## K4ZnSb2 (C222_1)
DFT-r2SCAN results
remark: doubtful
hole effective mass m_h* harmonically averaged over directions: 1.118 m_e

## potassium fluoride (KF) (Fm-3m)
GW (G0W0@LDA) results
calculated energy gap: 10.20 eV
experiment: band gap = 10.7 eV (rocksalt)

## InGa2ScN4 (P-42m), +2% uniaxial deformation along [100], cell otherwise fixed
DFT-PBE results
calculated energy gap: 1.67 eV

## Cu3AsS4 (P-43m), on the lattice of Cu3TaS4
DFT-PBE results
remark: doubtful
D(E) averaged from about 0.2 eV below to about 0.2 eV above E_F: 0.632 states/eV per atom

## B2NP (R3m)
PET-MAD-S 1.6 (machine-learned potential) results
shear modulus (VRH average): 163.3 GPa
VRH-averaged elastic modulus E: 395.3 GPa
elastic modulus C11: 388.4 GPa
elastic modulus C12: 134.8 GPa
elastic modulus C13: 99.88 GPa
elastic modulus C33: 631.2 GPa

## Cs2SnGeBr3Cl3 (Pmmm)
MACE-MPA-0 (machine-learned potential) results
E_form: -1.42 eV per atom

## PbHfO2S (P4/mmm), pressure: 12 GPa
DFT-PBE results
volume: 16.2 Å3/atom

## Sc6Co7Tl16 (I4/mmm)
DFT-PBE results
volume: 20.9 Å3/atom